Cu2NiGeO4 in P2/m was studied in r2SCAN+U, where its maximum local magnetic moment equals 1.68 μB, its J$_{s}$ equals 0.00 T and its ferromagnetic stabilization energy relative to the lowest competing magnetic order equals -5 meV per magnetic atom.

Within perturbation theory (r2SCAN), rhombohedral dibismuth tritelluride (temperature: 300, bands: hse06, carriers: electrons, doping: 19) is found to have a clamped-ion permittivity ε$_{∞}$ used for AMSET transport calculations of 24.0.

Within r2SCAN+U, CsCuO in I4/mmm (temperature: 300) is found to have a κ$_{ph}$ ∥ c (300 K, BTE, r2SCAN with Hubbard U) of 1.33 W/mK.

In$_{2}$Ga$_{2}$GeSiAs$_{4}$ in Imm2 was studied in r2SCAN+rVV10, where its mass density equals 5.27 g/cm3, its E$_{compound}$ − E$_{competing}$ phases equals 51 meV per atom and its E$_{coh}$ per atom equals 3.52 eV/atom.

manganese silicon nitride in Pca2$_{1}$ was studied in HSE06, where its computed min. direct gap equals 3.98 eV.

Within r2SCAN, the (110) surface of BaGa2O4 in Pna21 (remark: may be polar) is found to have a surface energy σ of 1.2 J m⁻².

Zr$_{4}$TiO$_{5}$ in P31m was studied in r2SCAN+U, where its formation energy from the elements equals -2.9 eV/atom.

Within r2SCAN, CoSe in F-43m is found to have a mass density of 5.44 g/cm3 and an E$_{coh}$ per atom of 3.93 eV/atom. As measured, CoSe (P63/mmc) has a cohesive energy of 721 kJ/mol (heats of formation). As measured, CoSe (hexagonal, P63/mmc) has a density of 7.65 g/cm³ (298 K).

Re$_{3}$Si$_{4}$Te$_{3}$ in Im$\bar{3}$m was studied in HSEsol, where its computed bandgap energy equals 0.9 eV.

MnFe2GeO6 in R3 was studied in r2SCAN+U, where its maximum local magnetic moment equals 4.01 μB, its J$_{s}$ equals 0.57 T and its ferromagnetic stabilization energy relative to the lowest competing magnetic order equals -130.3 meV per magnetic atom.

LiAsSe$_{2}$ in P2$_{1}$/c was studied in r2SCAN+rVV10, where its mass density equals 4.56 g/cm3 and its E$_{coh}$ per atom equals 3.15 eV/atom.

La$_{2}$Pd$_{5}$Au$_{12}$ in R$\bar{3}$m was studied in r2SCAN, where its computed bandgap energy equals 0.0 eV.

Within r2SCAN, Cd$_{7}$Ga$_{3}$Sb$_{3}$S$_{7}$ in Pmm2 is found to have a computed min. direct gap of 0.07 eV.

SrZn$_{2}$(AsO$_{4}$)$_{2}$ in P2$_{1}$/c was studied in r2SCAN, where its incompressibility equals 63 GPa.

Within r2SCAN, Be4AlAsSe4 in R3m is found to have a mass density of 4.08 g/cm3 and an E$_{coh}$ per atom of 4.00 eV/atom.

Pt$_{4}$Cu$_{3}$Ge in Im$\bar{3}$m was studied in r2SCAN, where its net magnetic moment μ equals 0.0 Bohr magnetons per atom.

Within r2SCAN, CaCu2Ga8 in I4/mmm is found to have a modulus of elasticity in shear of 35 GPa and an elastic modulus of 92 GPa.

CaMgSn$_{2}$O$_{6}$ in R3 was studied in r2SCAN, where its incompressibility equals 143 GPa.

Within r2SCAN+U, FeCrO$_{3}$ in R$\bar{3}$ is found to have a maximum local magnetic moment of 3.90 μB, a J$_{s}$ of 0.47 T and a ferromagnetic stabilization energy relative to the lowest competing magnetic order of -143 meV per magnetic atom.

Li$_{4}$BaSe$_{3}$ in R$\bar{3}$m was studied in HSE06, where its computed min. direct gap equals 3.59 eV.

VBO$_{4}$ in P2/c was studied in r2SCAN, where its mass density equals 2.94 g/cm3, its E$_{compound}$ − E$_{competing}$ phases equals 8 meV per atom and its E$_{coh}$ per atom equals 6.17 eV/atom.

YTiGe in I4/mmm (gap: HSE06, wavelength: 365, period: 100, width: 30, height: 150) was studied in Meep, on r2SCAN, where its extinction ratio of the wire-grid polariser at a wavelength of 365 nm equals 22.8 dB and its pass-axis transmittance of the wire grid at 365 nm equals 66 %.

Within harmonic phonons (r2SCAN+U, with PBEsol+U's Born charges), Li$_{11}$NiV$_{3}$O$_{10}$F$_{5}$ in C2 is found to have a lowest optical phonon frequency at Γ from r2SCAN+U (negative if imaginary) of 137 cm⁻¹, a highest zone-centre mode frequency from r²SCAN+U, neglecting LO–TO splitting of 688 cm⁻¹, a wavenumber of the softest cell-doubling mode from r²SCAN+U (negative when imaginary) of 70 cm⁻¹, a r2SCAN+U most negative phonon frequency (0 if no imaginary modes) of 0 cm⁻¹, a maximum phonon frequency (r2SCAN+U) of 770 cm⁻¹ and a r²SCAN+U mean phonon frequency ⟨ω⟩ of 365 cm⁻¹.

A (331) slab of Tl$_{2}$Ru$_{2}$O$_{7}$ pyrochlore was studied in r2SCAN, where its surface energy σ equals 1.0 J m⁻².

ZnAlIrO$_{4}$ in Imma was studied in r2SCAN, where its mass density equals 7.94 g/cm3, its E$_{compound}$ − E$_{competing}$ phases equals 105 meV per atom and its E$_{coh}$ per atom equals 5.25 eV/atom.

Within AMSET without the carriers' screening of phonons (r2SCAN's bands fitted to HSE06's, with spin-orbit coupling), HfSn2O4 in P42/mbc (temperature: 900, bands: hse06, carriers: holes, doping: 19) is found to have a μ$_{p}$ at 900 K from AMSET of 1 cm²/Vs, a hole mobility μ$_{h}$ at 900 K along the second-highest-mobility axis (AMSET) of 1 cm²/Vs, a Fröhlich scattering fraction for holes in the impurity-free crystal at 900 K of 93 %, a polar optical phonon scattering rate of holes in the pure crystal at 900 K of 686.0 per ps, an AMSET carrier mobility at a p-type doping level of 10¹⁹ cm⁻³ and T = 900 K of 1 cm²/Vs and an AMSET electrical conductivity at 900 K for a hole concentration of 10¹⁹ cm⁻³ of 2 S/cm.

Within HSE06, Ag$_{3}$Sc$_{7}$O$_{12}$ in P$\bar{3}$1m is found to have a computed bandgap energy of 3.9 eV.

Within r2SCAN, a (11$\bar{2}$0) slab of InGaTe$_{2}$ in R3m is found to have a surface energy σ of 0.5 J m⁻².

MgCu$_{2}$ in Fd$\bar{3}$m was studied in r2SCAN, where its incompressibility equals 104 GPa. In experiments on it, the bulk modulus is 87.99 GPa (298 K, adiabatic).

CuTa2O6 in P21/c was studied in r2SCAN+U, where its mass density equals 8.41 g/cm3 and its E$_{compound}$ − E$_{competing}$ phases equals 21 meV per atom.

Within r2SCAN, CaFeN in P4$_{2}$/mmc is found to have a formation energy from the elements of -0.7 eV/atom.

Within r2SCAN, PdCrNbO$_{6}$ in P$\bar{4}$2$_{1}$m is found to have a modulus of elasticity in shear of 92 GPa and an elastic modulus of 242 GPa.